Compound	System	Method	Remark	Result
amorphous SiO2 containing one OH for every six silicon atoms (simulated as Si36O75H6)	reaction Si-O + HCl → Si-Cl + H-O of one molecule with one Si-O bond, at one 1.6 Å bond picked as typical, with the attacked Si bonded to 4 O, and the leaving O to 2 Si at an angle of 150° to the bond, before the molecule comes	r²SCAN+rVV10	the glass is a bond-switching model	net atomic charge on the attacked Si (Bader) 3.27 e; Bader charge on the leaving O atom -1.64 e
glassy Si2N2O	reaction Si-N + H2O → Si-OH + H-N of one molecule with one Si-N bond, at one 1.79 Å bond picked for a low transition state, with the attacked Si bonded to 4 N, and the leaving N to 3 Si at angles of 93° and 156° to the bond, in the product	r²SCAN+rVV10	a learned potential made the glass	net atomic charge on the attacked Si (Bader) 3.12 e; Bader charge on the leaving N atom -1.99 e; Bader charge on the O atom of the molecule -1.47 e; q_Bader(transferred H) 0.45 e
PSG with a 1:8 P:Si atomic ratio (modeled as Si32P4O74)	reaction Si-O + HCl → Si-Cl + H-O of one molecule with one Si-O bond, at one 1.63 Å bond picked for a low transition state, with the attacked Si bonded to 4 O, and the leaving O to 2 Si at an angle of 127° to the bond, before the molecule comes	r²SCAN+rVV10	the glass is a bond-switching model	net atomic charge on the attacked Si (Bader) 3.27 e; Bader charge on the leaving O atom -1.62 e
amorphous SiCN:H dielectric whose H atomic fraction is 39% (represented by Si36N22C28H54)	reaction Si-N + CH3OH → Si-OCH3 + H-N of one molecule with one Si-N bond, at one 1.79 Å bond picked for a low product, with the attacked Si bonded to 4 N, and the leaving N to 3 Si at angles of 112° and 127° to the bond, with the molecule beside it, before it reacts	r²SCAN+rVV10	the glass is a bond-switching model	net atomic charge on the attacked Si (Bader) 3.08 e; Bader charge on the leaving N atom -2.32 e; Bader charge on the O atom of the molecule -1.15 e; q_Bader(transferred H) 0.59 e
hydrogenated amorphous silicon carbide (SiC:H) with 42% H (modelled as Si40C44H60)	reaction Si-CH3 + HCl → Si-Cl + CH4 of one molecule with one Si-CH3 bond, at one 1.87 Å bond picked for a low transition state, with the attacked Si bonded to 1 H and 3 C, and the leaving C to 3 H and 1 Si at angles of 107°, 112° and 114° to the bond, in the product	r²SCAN+rVV10	the glass is a bond-switching model	net atomic charge on the attacked Si (Bader) 2.72 e; Bader charge on the Cl atom of the molecule -0.78 e
a-SiN:H with 20 at.% H (Si44N62H26 model)	reaction Si-H + HBr → Si-Br + H2 of one molecule with one Si-H bond, at one 1.48 Å bond picked as typical, with the attacked Si bonded to 2 H and 2 N, and the leaving H to 1 Si, before the molecule comes	r²SCAN+rVV10	the glass is a bond-switching model	net atomic charge on the attacked Si (Bader) 2.86 e; Bader charge on the leaving H atom -0.66 e
H-containing amorphous SiOCN (11 at.% H, simulated as Si40O40N18C10H14)	reaction Si-C + NH3 → Si-NH2 + H-C of one molecule with one Si-C bond, at one 1.84 Å bond picked as typical, with the attacked Si bonded to 1 O and 3 C, and the leaving C to 2 H and 2 Si at angles of 105°, 109° and 114° to the bond, before the molecule comes	r²SCAN+rVV10	the glass is a bond-switching model	net atomic charge on the attacked Si (Bader) 2.88 e; Bader charge on the leaving C atom -1.48 e
glassy Hf2Si2O5N2	reaction Si-N + H2O → Si-OH + H-N of one molecule with one Si-N bond, at one 1.69 Å bond picked for a low transition state, with the attacked Si bonded to 3 O and 1 N, and the leaving N to 1 Si and 3 Hf at angles of 95°, 97° and 138° to the bond, at the transition state	r²SCAN+rVV10	a learned potential made the glass; other bonds change too; the attacked bond doesn't fully break	net atomic charge on the attacked Si (Bader) 3.18 e; Bader charge on the leaving N atom -1.94 e; Bader charge on the O atom of the molecule -1.29 e; q_Bader(transferred H) 0.57 e
H-containing amorphous SiBCN (8 at.% H, simulated as Si28B24N54C8H10)	reaction Si-N + NH3 → Si-NH2 + H-N of one molecule with one Si-N bond, at one 1.75 Å bond picked as typical, with the attacked Si bonded to 4 N, and the leaving N to 3 Si at angles of 99° and 125° to the bond, in the product	r²SCAN+rVV10	the glass is a bond-switching model; the attacked bond doesn't fully break; the search may have missed a lower form	net atomic charge on the attacked Si (Bader) 3.12 e; Bader charge on the leaving N atom -2.00 e; Bader charge on the N atom of the molecule -1.56 e; q_Bader(transferred H) 0.38 e
OSG (SiCOH) with two methyl groups per three Si atoms (modeled as Si27C18O45H54)	reaction Si-CH3 + HCl → Si-Cl + CH4 of one molecule with one Si-CH3 bond, at one 1.85 Å bond picked as typical, with the attacked Si bonded to 3 O and 1 C, and the leaving C to 3 H and 1 Si at angles of 108°, 112° and 113° to the bond, at the transition state	r²SCAN+rVV10	the glass is a bond-switching model	net atomic charge on the attacked Si (Bader) 3.19 e; Bader charge on the leaving C atom -0.55 e; Bader charge on the Cl atom of the molecule -0.81 e; q_Bader(transferred H) 0.12 e
OSG (SiCOH) with one methyl group per Si atom (modeled as Si22C22O33H66)	reaction Si-O + HCl → Si-Cl + H-O of one molecule with one Si-O bond, at one 1.64 Å bond picked for a low transition state, with the attacked Si bonded to O at 1.61, O at 1.64, O at 1.64 and C at 1.84 Å, and the leaving O to 2 Si at an angle of 127° to the bond, in the product	r²SCAN+rVV10	the glass is a bond-switching model	net atomic charge on the attacked Si (Bader) 3.07 e; Bader charge on the leaving O atom -1.46 e; Bader charge on the Cl atom of the molecule -0.78 e; q_Bader(transferred H) 0.64 e
glassy La2Si2O7	reaction Si-O + H2O → Si-OH + H-O of one molecule with one Si-O bond, at one 1.59 Å bond picked for a low transition state, with the attacked Si bonded to 4 O, and the leaving O to 1 Si and 2 La at angles of 105° and 141° to the bond, with the molecule beside it, before it reacts	r²SCAN+rVV10	a learned potential made the glass; other bonds change too	net atomic charge on the attacked Si (Bader) 3.21 e; Bader charge on the leaving O atom -1.53 e; Bader charge on the O atom of the molecule -1.37 e; q_Bader(transferred H) 0.64 e